Calculated properties

[DFT (r2SCAN)] zircon (ZrSiO4), N incorporated on the O sublattice (N_O), overall spin moment 2 μB when the defect charge is +3, 1 μB when it is +2, metastable arrangement when it is +2 (remark: one charge is never the lowest (negative U); the same atoms are lower as another defect): mass-weighted atomic displacement between the relaxed +3 and +2 charge states = 3.28 amu^½ Å, maximum atomic displacement between charge states +3 and +2 = 0.53 angstrom
[rev-vdW-DF2] Pt adsorbed at the Si termination of PtSi(011) (b < a < c axis convention) in the presence of 12.7 pre-adsorbed Pt per nm², slab area 1.58 × 10⁻¹⁴ cm² per cell (remark: the surface itself rearranges; the layer rearranges into a lower form than its reference; the layer has a lower arrangement that the search missed; the layer is metastable): q_ads (Bader) = -0.39 e, Δφ on adsorption = 0.00 eV, largest harmonic frequency of the adsorbed species = 127 cm^-1
[harmonic transition-state theory on RPBE//rev-vdW-DF2] reaction RuCp2* → Ru(Cp)* + (Cp)* on Ru(10-15) precovered with 1.8 (Cp) per nm², slab area 1.69 × 10⁻¹⁴ cm² per cell (remark: an adsorbate's ring lies on the surface, and has nearly left its metal; may be too fast, as any rise to the separated fragments isn't counted; the reactant is unbound in this method, so this means little): 200 °C forward rate constant, log10(k/s⁻¹) = 11.9, 300 °C forward rate constant, log10(k/s⁻¹) = 12.2, 400 °C forward rate constant, log10(k/s⁻¹) = 12.4
[HSE06 on r2SCAN geometries] In-Ga-Zn oxide (amorphous, 5:1:3 metal atomic ratio), In atom (neighbours O at 2.06, 2.11, 2.20, 2.28 and 2.60 Å; nearest metal In at 3.23 Å; 2.1 Å from the defect) at an O vacancy holding one H (charge 0; as H on metal; the missing O was bonded to 2 In and 2 Zn; nearest metals Zn at 2.0 Å, In at 2.1 Å, In at 2.1 Å, Zn at 3.2 Å and Zn at 3.5 Å) (remark: a learned potential made the glass; it may ionize in a larger cell; this form is never the stable one in HSE06): local s spin magnetization inside the PAW sphere = 0.043 electrons, p component of the local spin magnetization in the PAW sphere = 0.026 electrons, d-orbital spin population in the atom's PAW sphere = 0.007 electrons